Ti3MgC (space group Pm-3m) by HSE06 hybrid DFT -> theoretical band gap 0.00 eV
Mg4LaAl3 (space group P4/mmm) by r2SCAN meta-GGA -> bulk resistivity at room temperature 13.8 micro-ohm cm
MgHfNiPd (space group Cmm2) by HSE06 hybrid DFT -> heat of formation -0.56 eV per atom
AgCoP (space group F-43m) by WC -> net magnetization 0.34 μB per atom
Mg2SiGeO6 (space group R3) by PET-OMAD-S (machine-learned potential) -> θD from the mean sound velocity 779.5 K
CdZn2In2O6 (space group R3m), +3% (11-20) biaxial strain, out-of-plane dimension fixed by DSH -> theoretical band gap 2.65 eV
Lu2Se3 (lutetium(III) selenide) (space group C2/m) by r2SCAN meta-GGA -> D_calc 7.209 g/cm3, mean NN distance 2.790 angstrom, a 6.933 angstrom, unit-cell edge length b 12.00 angstrom, unit-cell parameter c 6.898 angstrom, angle between the a and c axes of the conventional cell 109.6 deg
Mg2ScAu (space group F-43m) by HSE06 hybrid DFT -> theoretical band gap 0.00 eV
PtNi2Pb (space group I-4m2) by MACE-MPA-0 (machine-learned potential) -> heat of formation 0.08 eV per atom
Sc6Sn2N (space group Fm-3m) by HSE06 hybrid DFT -> heat of formation -0.88 eV per atom
Al3NPAs (space group P3m1), uniaxial [1-100] strain of +2%, laterally clamped by r2SCAN meta-GGA -> mean NN distance 2.155 angstrom, shortest center-to-vertex distance in the N coordination polyhedron 1.889 angstrom, distance from N to its farthest first-shell neighbor 1.890 angstrom
BaMgPdCd (space group Cm) by r2SCAN meta-GGA -> a 8.291 angstrom, unit-cell edge length b 4.785 angstrom, unit-cell parameter c 6.368 angstrom, D_calc 5.549 g/cm3, mean NN distance 2.907 angstrom, average distance from Cd to its 6 nearest neighbors 2.885 angstrom
ScInS3 (space group R3c) by r2SCAN+D3(BJ)-ATM -> average high-frequency dielectric constant 7.673, mean long-wavelength refractive index 2.770, optical anisotropy Δn (ne − no) -0.020
MgHg4STe4 (space group I-4m2), at 6 GPa by HISS+SOC -> theoretical band gap 0.87 eV
CaSr2Sb2 (space group P-3m1) by GGA-PBEsol -> elastic stiffness c13 21.65 GPa, elastic stiffness c33 48.58 GPa, elastic stiffness c44 20.95 GPa, polycrystalline Poisson's ratio ν (Hill average) 0.312, polycrystalline P-wave velocity 3.511 km s⁻¹, shear sound speed (polycrystalline) 1.836 km s⁻¹
Li6S2Se (space group I4/mmm) by HSE06 hybrid DFT -> theoretical band gap 4.07 eV
B4PAs2Sb (space group R3m), -0.5% (11-20) biaxial strain by GGA-PBEsol (remark: without LO-TO splitting) -> highest-frequency Γ mode without LO–TO splitting 790 cm^-1
Ta4Pd (space group I4/mmm) by GGA-PBEsol (remark: without LO-TO splitting) -> highest-frequency Γ mode without LO–TO splitting 183 cm^-1
Al3InPAsSb2 (space group Cm) by GGA-PBEsol -> electron effective mass m* 0.12 m_e
ZrNb2W3 (space group P4/mmm) by HSE06 hybrid DFT -> heat of formation 0.10 eV per atom
Cs2Mg2SbBi (space group P4mm) by PET-OMat-S (machine-learned potential) -> bulk modulus K 15 GPa
Mg2PdH4 (space group I4/mmm) by PET-MAD-S 1.6 (machine-learned potential) -> elastic stiffness c44 41.93 GPa, polycrystalline Poisson's ratio ν (Hill average) 0.230, polycrystalline P-wave velocity 5.677 km s⁻¹, shear sound speed (polycrystalline) 3.362 km s⁻¹, θD from the mean sound velocity 532.1 K
Li2BaAsP (space group I4mm) by GGA-PBEsol -> elastic stiffness c44 44.36 GPa, polycrystalline Poisson's ratio ν (Hill average) 0.159, polycrystalline P-wave velocity 4.789 km s⁻¹, shear sound speed (polycrystalline) 3.050 km s⁻¹, θD from the mean sound velocity 365.6 K
AcCuTeO6 (space group P312) by mBEEF -> V/N 13.9 Å³ per atom